Computed values

PBE run on SrPbHf2O6 (space group P4/mmm) (remark: doubtful) finished: hole mass (harmonic mean over directions) = 1.555 m_e
r2SCAN run on InScCdO4 (space group R3m) finished: hole mass (harmonic mean over directions) = 2.298 m_e
PBE+D3(BJ) run on CuHFCl (space group R3m) (remark: doubtful) finished: hole mass (harmonic mean over directions) = 0.868 m_e
PBEsol run on Zn3SnO4 (space group Cm) (remark: doubtful) finished: hole mass (harmonic mean over directions) = 1.493 m_e
PBEsol run on Zn3S2Se (space group P3m1), at 1.5 GPa finished: hole mass (harmonic mean over directions) = 0.315 m_e
revTPSS run on LiBr2F (space group P4/mmm) finished: hole mass (harmonic mean over directions) = 1.041 m_e
PBEsol run on Ag2TaNbO6 (space group P4/m) finished: hole mass (harmonic mean over directions) = 0.695 m_e
rSCAN run on CaLiHGeO4 (space group P2_1), keeping the LiCaHSiO4 lattice finished: hole mass (harmonic mean over directions) = 1.753 m_e
mBJ run on Ruddlesden-Popper Sr2SnO4 (space group I4/mmm), -1.6% biaxial strain in the (110) plane (remark: doubtful) finished: hole mass (harmonic mean over directions) = 1.764 m_e
PBEsol run on SnMgGe2N4 (space group Cm), 10 GPa (remark: doubtful) finished: hole mass (harmonic mean over directions) = 0.707 m_e
PBEsol run on AlLuSc2O6 (space group P-6m2), +1.5% strain applied along the [0001] axis finished: hole mass (harmonic mean over directions) = 1.082 m_e, energy relative to the unstrained cell = 1.537 meV/atom, uniaxial stress, positive in tension = 3.014 GPa
PBE+D3(BJ) run on MoW3Se6Te2 (space group Pmm2), +3.6% shear, axes [010] and [001] finished: hole mass (harmonic mean over directions) = 0.976 m_e, energy relative to the unstrained cell = 1.983 meV/atom, shear stress = 0.799 GPa
PBE run on Li2HfWO6 (space group R3), -1.5% uniaxial strain along [0001] finished: hole mass (harmonic mean over directions) = 2.622 m_e, energy relative to the unstrained cell = 1.652 meV/atom, uniaxial stress, positive in tension = -3.027 GPa
r2SCAN run on Al3LuO6 (space group R3) finished: hole mass (harmonic mean over directions) = 2.450 m_e, shear modulus (Hill average) = 113.9 GPa, Young's modulus (Hill average) = 289.4 GPa, elastic constant C11 = 409.8 GPa, elastic constant C12 = 174.7 GPa
GFN1-xTB (tight binding) run on Mo3WS8 (space group Pmm2), (001) biaxial strain, ε∥ = +2.4%, ε⊥ = 0 (remark: doubtful: it relaxed to a cell whose proportions differ from the given one's by over 8%) finished: hole mass (harmonic mean over directions) = 1.077 m_e, energy relative to the unstrained cell = 7.740 meV/atom, mean in-plane stress, positive in tension = 2.729 GPa
RPBE+D3 run on Hg2ZnTe3 (space group C2), +2% biaxial strain in the (001) plane finished: hole mass (harmonic mean over directions) = 0.531 m_e, energy relative to the unstrained cell = 3.013 meV/atom, mean in-plane stress, positive in tension = 0.778 GPa